Simulation summary

r²SCAN+U+rVV10 run on CsMnTiBr6 (space group #149) finished: density ρ = 3.65 g cm⁻³
PBE run on Ta5Co3 (space group #140) finished: density ρ = 14.63 g cm⁻³, E_coh per atom = 7.11 eV/atom, Fermi-level density of states = 1.32 per eV per atom
r²SCAN+rVV10 run on AlCrO3 (space group R3c) finished: density ρ = 4.65 g cm⁻³, formation energy with respect to competing phases = 25 meV/atom, E_coh per atom = 6.11 eV/atom
PBE run on Fe2Cr3S6 (space group P31m) finished: density ρ = 4.11 g cm⁻³, formation energy with respect to competing phases = 138 meV/atom, E_coh per atom = 4.19 eV/atom, Fermi-level density of states = 0.53 per eV per atom